First-principles data

r²SCAN+rVV10 run on BaCaNi in C2/m, No. 12 finished: interlayer d-spacing of the bulk = 7.96 Å, d_min (interlayer, atom to atom) = 4.22 Å
r²SCAN+rVV10 with HSE06 band edges run on h-GaTe, missing Ga atom (remark: further charges may be stable) finished: (0/−) defect level above the top of the valence band = 0.04 eV, (0/−) defect level below the bottom of the conduction band = 0.86 eV
r²SCAN with HSE06 band edges run on Mg2SiO4 in Cmc21, Si on Mg's site, site 4a at 0 0.36 0.17 (remark: further charges may be stable) finished: (2+/0) defect level above the top of the valence band = 5.36 eV, (2+/0) defect level below the bottom of the conduction band = 1.39 eV
r2SCAN run on NbCrP(001) in Pnma, No. 62, top layer Cr, then P finished: surface relaxation Δz of the outer Cr atoms (relative to the slab center, outward positive) = 0.10 Å
r²SCAN on a learned potential's paths run on TiRu3O8 in Immm, No. 71, O vacancy (V_O) diffusion, path: the easiest finished: migration energy = 1.74 eV
r²SCAN with HSE06 band edges run on scheelite-type SrMoO4, missing O atom, at the defect's most favorable μ limit (remark: further charges may be stable) finished: midgap formation energy = 0.97 eV
HSE06 run on SrSiTeO6(0001) in P312, No. 149, top layer half a plane of Sr, then 3 O, from the bulk band edges finished: valence band maximum below the vacuum level = 5.2 eV
r²SCAN+rVV10 run on MgCd4S5(210) in I-4, No. 82, top layer MgCd4S5, then MgCd4S5 finished: surface energy γ = 0.6 J m-2